[ωB97M-V//r2SCAN+rVV10] NF3 adsorbed on bare Si0.5Ge0.5(100), with buckled dimers (p(2×2)), coverage 0.82 per nm², reacted: split into NF (on Ge and Si), F (on Si) and F (on Ge), 2 F-N bonds opened (remark: the same calculation in r2SCAN+rVV10 missed its lab check; one random arrangement of the alloy; other products may be lower): reactive adsorption energy from the gas (negative if exothermic) = -8.14 eV
[r2SCAN+rVV10] HfCp2Me2 adsorbed on bare Ru(0001), coverage 0.99 per nm², reacted: split into HfC11H13 (on Ru) and CH3 (on Ru), 1 Hf-C bond opened and 1 Hf-H bond formed (remark: this method missed its lab check; other products may be lower): reactive adsorption energy from the gas (negative if exothermic) = -3.02 eV
[r2SCAN+rVV10] adsorbed SiF4 on clean AlN(10-10), coverage 1.08 per nm², reacted: split into SiF3 (on Al and N) and F (on Al), 1 Si-F bond opened (remark: not checked against measurements; other products may be lower): reactive adsorption energy from the gas (negative if exothermic) = -3.73 eV
[ωB97M-V//r2SCAN+rVV10] atomic N adsorbate on dimer-reconstructed Ge(100)-(2×1) carrying one H per dimer atom, coverage 0.78 per nm², reacted: NH (with H from the surface, on Ge) (remark: not checked against measurements; other products may be lower): reactive adsorption energy from the gas (negative if exothermic) = -3.82 eV
[rev-vdW-DF2//r2SCAN+rVV10] HBr on hydroxylated β-Ga2O3(010) (5.8 terminal and 5.8 bridging OH per nm²), coverage 0.73 per nm², reacted: split into Br (on Ga) and H (on O), 1 Br-H bond opened (remark: not checked against measurements; other products may be lower): reactive adsorption energy from the gas (negative if exothermic) = -1.34 eV
[HSE06-D3//r2SCAN+rVV10] W(CO)6/a-Si3N4 (4.3 NH2 nm⁻², 4.3 NH nm⁻²), coverage 0.86 per nm², reacted: 1 of its C on 1 N, 1 of its O on 1 Si, inserted into a surface bond, and in the surface 1 Si-N bond opened (remark: not checked against measurements; one small patch, and a learned potential made the glass; the surface is metastable, as it has a lower form; other products may be lower): reactive adsorption energy from the gas (negative if exothermic) = -1.33 eV
[RPBE-D3//r2SCAN+rVV10] MoO2Cl2 adsorbed on bare bixbyite Y2O3(111), coverage 0.52 per nm², reacted: split into MoO2Cl (on O and Y) and Cl (on Y), 1 Mo-Cl bond opened (remark: not checked against measurements; other products may be lower): reactive adsorption energy from the gas (negative if exothermic) = -3.57 eV
[RPBE-D3//r2SCAN+rVV10] dimethylaluminum chloride on Si(100)(2×1) with one Cl on every dimer atom, coverage 0.85 per nm², reacted: split into AlCH3Cl2 (with Cl from the surface, unbound) and CH3 (on Si), 1 Al-C bond opened (remark: not checked against measurements; counts from the monomer, though the vapour can be largely dimers; other products may be lower): reactive adsorption energy from the gas (negative if exothermic) = -1.11 eV
[RPBE-D3//r2SCAN+rVV10] TMA precursor adsorbed on bare GaN(10-10), coverage 1.01 per nm², reacted: split into AlCH3 (on Ga and N) and 2 × CH3 (on Ga), 2 Al-C bonds opened (remark: not checked against measurements; counts from the monomer, though the vapour can be largely dimers; other products may be lower): reactive adsorption energy from the gas (negative if exothermic) = -3.07 eV
[rev-vdW-DF2//r2SCAN+rVV10] CF2/m-HfO2(-111), hydroxylated (terminal OH: 2.3 nm⁻², bridging OH: 2.3 nm⁻², H2O: 2.3 nm⁻²), coverage 0.76 per nm², reacted: split into CF (on O) and F (on Hf), 1 C-F bond opened (remark: not checked against measurements; other products may be lower): reactive adsorption energy from the gas (negative if exothermic) = -2.03 eV
[r2SCAN+rVV10] SiMe3Cl adsorbed on bare W(110), coverage 0.88 per nm², reacted: split into SiC3H9 (on W) and Cl (on W), 1 Si-Cl bond opened (remark: this method missed its lab check; other products may be lower): reactive adsorption energy from the gas (negative if exothermic) = -2.58 eV
[HSE06-D3//r2SCAN+rVV10] EtOH adsorbed on hydroxylated wurtzite ZnO(0001), with 5.6 bridging OH per nm², coverage 0.92 per nm², reacted: split into C2H5O (on Zn) and H (on O), 1 O-H bond opened (remark: not checked against measurements; the slab has an unscreened polarization field; other products may be lower): reactive adsorption energy from the gas (negative if exothermic) = -1.41 eV